First-principles data

Compound	Symmetry	Case	Functional	Remark	Result
WMoSe2Te2	P-3m1, No. 164	Br-for-Te substitution (site 2 of 2), 1 in every 16 substituted	PBEsol+DMFT	-	max. long-lived d moment (PM state) 0.108 Bohr magnetons; highest instantaneous on-site magnetic moment of the d electrons 1.778 Bohr magnetons
Hf2TiGe2	P4/mbm	neutral Hf vacancy, 30-atom cell, from the pure elements	optB88-vdW	-	E_form 2.68 eV
K2Ir2TeSe3	Cm, No. 8	-	MACE-MPA-0 (machine-learned potential)	-	volume per atom 24.7 Å^3/atom
Al3B2P4As	Cm, No. 8	(010) face, 5.3 Å thick film	HSE06	-	electron affinity 5.13 eV
ZrMoS2Te2	Cm, No. 8	2D slab, number of layers: 1	MGGAC	-	near-Fermi-level density of states (DOS, window half-width ≈ 0.2 eV) 0.715 states/eV per atom
tetradymite-type Sb2SeTe2	-	Ag-for-Sb substitution, 1 in every 14 substituted	PBEsol+D3(BJ)	doubtful: it includes the strain energy of another functional's geometry	substitution energy E_sub 0.75 eV
VMo4	R-3m, No. 166	-	r2SCAN	-	cell parameter a 4.408 Å; cell length c 13.48 Å
MgHfBi	I4/mmm, No. 139	Zr-for-Hf substitution, 1 in every 10 substituted	HSE12	-	near-Fermi-level density of states (DOS, window half-width ≈ 0.4 eV) 0.333 states/eV per atom